Calculated properties

Within r²SCAN, AlNiP (P63/mmc) (with the lattice vectors of MgNiP) is found to have a magnetic moment of 0.00 Bohr magnetons per atom.

Ba2RuRhSi2 (P-4m2) was studied in HSE (remark: doubtful: it relaxed to a cell whose proportions differ from the given one's by over 8%; without LO-TO splitting), where its highest phonon wavenumber at q = 0 (without LO–TO splitting) equals 379 cm-1.

Within optB86b-vdW, ordered Mg0.4Cd0.6Se (I-4m2) is found to have a calculated energy gap of 1.20 eV.

Within r²SCAN, LuInSe2 (R3m) is found to have a conduction-band effective mass of 0.41 m_e.

Within r2SCAN+D3(BJ), PtS2Cl6 (P-1) (at 8 GPa) is found to have a calculated lowest direct bandgap of 1.914 eV.

Within PET-MAD-S 1.6 (machine-learned potential), Cs3Rb3H3BrCl2 (Cm) is found to have a polycrystalline transverse sound velocity of 1.487 km s⁻¹ and a Debye temperature (elastic) of 149.6 K.

ordered Rb0.5K0.5SbF4 (C2) was studied in HSE, where its calculated lowest direct bandgap equals 5.782 eV.

Sc2N (P63mc) (+1.2% (11-20) biaxial strain) was studied in GGA-PBEsol, where its V/N equals 16.0 A^3/atom.

Within DFT-LDA, CeFeGe3 (I4mm) (at 2.5 GPa) is found to have a V/N of 16.8 A^3/atom.

Within TASK, PoGa2S4 (I4/m) is found to have a conduction-band effective mass of 0.55 m_e.

K2PF5 (I4mm) was studied in r2SCAN+D3(BJ), where its formation energy equals -2.72 eV/atom.

Within HSEsol+SOC, Ta2NbRu (P4/mmm) is found to have a density of states N(E) averaged over approximately EF ± 0.2 eV of 0.375 states/eV per atom and a mean Fermi speed of 6.788 10⁵ m/s.